Computed values

- Cu3Ni (Pm-3m): MACE-MPA-0 (machine-learned potential) ΔE_mix vs. Fm-3m Ni and Fm-3m Cu 13.13 meV per atom